According to r2SCAN+U, monoclinic Sr3NiScO6 (#15) has an enthalpy of formation of -2.9 eV/atom.
According to r2SCAN+rVV10, hexagonal CaAs (#189) has a D_calc of 3.67 g cm⁻³, an energy relative to competing phases of -35 meV atom⁻¹ and a cohesive energy (E_coh) of 3.93 eV/atom.
At the r2SCAN+U level, monoclinic Mn7S2Cl10 (#12) shows an enthalpy of formation of -1.5 eV/atom.
At the r2SCAN level, monoclinic Cs4Pu3O12 (#12) shows a D_calc of 6.22 g cm⁻³ and a cohesive energy (E_coh) of 4.84 eV/atom.
At the r2SCAN level, SrCd4 (I4/mmm) shows an enthalpy of formation of -0.2 eV/atom.
According to r2SCAN, CaBe2Al2P4 (P-3m1) has an enthalpy of formation of -0.7 eV/atom.
At the r2SCAN level, monoclinic Ba4Cu3TeO12 (#12) shows a net magnetization of 0.0 Bohr magnetons per atom.
At the HSE06 level, triclinic CaSiB2O6 (#1) shows a net magnetization of 0.0 Bohr magnetons per atom.
According to r2SCAN, CoGe (Pnma) has a net magnetization of 0.0 Bohr magnetons per atom.
At the r2SCAN level, tetragonal TaMnNi2 (#139) shows a magnetic anisotropy field calculated with the r2SCAN functional of -53.7 T, a hardness parameter κ calculated with r2SCAN of 0.00, a theoretical maximum energy product (r2SCAN) of 0 kJ/m³ and a r2SCAN saturation magnetization μ_0M_s of 0.65 T.
According to r2SCAN+rVV10, orthorhombic CsRhTiO4 (#59) has a D_calc of 5.37 g cm⁻³, an energy relative to competing phases of 14 meV atom⁻¹ and a cohesive energy (E_coh) of 5.50 eV/atom.
According to r2SCAN, tetragonal RbInSiSe4 (#82) has a D_calc of 4.09 g cm⁻³, an energy relative to competing phases of 24 meV atom⁻¹ and a cohesive energy (E_coh) of 3.42 eV/atom.